Simulation summary

| Formula | Symmetry | Case | Theory | Remark | Result | observed |
|---|---|---|---|---|---|---|
| PbCl2 | - | two-dimensional crystal | DFT (r2SCAN) | - | electron affinity 4.11 eV | - |
| D022 TiAl3 | I4/mmm | - | SevenNet-l3i5 (machine-learned potential) | - | volume 15.9 Å³/atom | - |
| MnP-type MoAs | - | (100) slab, 6.1 Å film | DFT (PBE) | - | mean distance to the nearest neighbour 2.553 Å; distance between the film's outermost nuclei 5.207 Å; shortest distance between two atoms 2.477 Å | - |
| trigonal In3AlN4 | P3m1 | (11-20) slab, 3.4 Å film | DFT (PBE) | - | ionization potential 5.64 eV | - |
| rhombohedral YScIn2N4 | R3m | point defect O_N (next to 3 In and 3 Sc), 6.25% O | DFT (PBEsol) | - | lattice constant a 3.304 Å; lattice constant c 32.08 Å; mean distance from the doped site to its 6 nearest neighbours 2.353 Å; change in volume per atom -0.078 % | - |
| tetragonal CoNiH2 | P4/mmm | - | AM05 | - | magnetic moment 0.32 μB/atom | - |
| β-tin Si | - | (001) slab, 6.6 Å film | DFT (PBEsol) | - | density of states within about 0.4 eV of the Fermi level 0.396 states/eV per atom | - |
| trigonal Ga4Al3BN4As4 | P3m1 | point defect Sb_As (next to 3 Al and 1 Ga), 1 in 8 | DFT-LDA | - | substitution energy 1.77 eV | - |
| tetragonal HfZr2TiO8 | I-42m | - | rev-vdW-DF2 | doubtful: it includes the strain energy of another functional's geometry | energy of mixing from HfZr3O8 and HfTi3O8 in the I-42m structure -20.96 meV/atom | - |
| monoclinic GeSi3O8 | C2 | - | DFT (r2SCAN) | - | volume 14.3 Å³/atom | - |
| monoclinic Ag2CuSn | Pm | (010) slab, 11.5 Å film | DFT (PBEsol) | - | mean distance to the nearest neighbour 2.732 Å; distance between the film's outermost nuclei 9.535 Å; shortest distance between two atoms 2.621 Å | - |
| SrAg2 | - | (110) film, about 8 Å thick, with Zn for the outermost Ag | DFT (r2SCAN) | doubtful | density of states within about 0.2 eV of the Fermi level 0.456 states/eV per atom | - |
| rhombohedral Zn2PI | R3m | two-dimensional crystal, 1 layer | DFT-LDA | - | computed smallest direct gap 1.046 eV | - |
| cubic Rb2S | - | - | DFT (r2SCAN) | - | electron effective mass 0.36 m_e | - |
| trigonal AuCuSn2 | P-3m1 | (10-10) slab, 14.7 Å film | DFT (PBE) | doubtful: it includes the strain energy of another functional's geometry | surface energy 0.66 J/m2 | - |
| alumotantite (AlTaO4) | - | (010) slab, 5.6 Å film | DFT (PBEsol) | - | surface energy 0.94 J/m2 | - |
| Ta2CN | Imm2 | - | DFT (PBE) | - | density of states within about 0.4 eV of the Fermi level 0.482 states/eV per atom | - |
| orthorhombic Al5P2As2Sb | Imm2 | point defect Sn_P (site 1 of 2), 1 in 6 | DFT-LDA | doubtful | net spin moment of the cell 0.315 μB; largest spin moment on one atom 0.027 μB | - |
| trigonal GaAl2Sb3 | P3m1 | point defect Cd_Al (site 1 of 2), 1 in 8 | DFT (PBE) | - | substitution energy 0.70 eV | - |
| monoclinic GaAlSb2 | Pm | point defect Si_Ga (site 2 of 3), 1 in 6 | DFT (PBEsol) | - | substitution energy 1.16 eV | - |
| GeSi3 | Pmma | Ga substituting for Si (site 3 of 3), 1 in 24 | DFT-LDA | - | computed gap between filled and empty levels 0.000 eV; computed widest gap near the Fermi level 0.221 eV | - |
| cubic Al4Sb3As | P-43m | - | DFT (PBE) | - | density 3.996 g/cm³; mean distance to the nearest neighbour 2.594 Å; lattice constant a 6.107 Å; mean distance from Sb to its 4 nearest neighbours 2.681 Å; mean distance from As to its 4 nearest neighbours 2.542 Å | - |
| α-quartz SiO2 | P3221 | - | DFT (PBEsol) | - | lattice constant a 4.958 Å; lattice constant c 5.452 Å | a = 4.903, c = 5.393 Å (quartz) |
| trigonal W3MoS6Se2 | P3m1 | point defect Li_i^0, 36-atom cell, from the pure elements | DFT (PBE) | doubtful: it includes the strain energy of another functional's geometry | formation energy -0.18 eV | - |